Calculated properties

At the r²SCAN level, the point defect Cd_Ga (site 1 of 3) in Ca2Au3InGa4 [P-4m2] (dopant: Cd, 5%) shows a unit cell dimension a of 4.274 Å, a cell length c of 11.43 Å, a mean dopant–neighbour distance over the 4 closest atoms of 2.762 Å and a relative change in volume per atom of 0.862 %.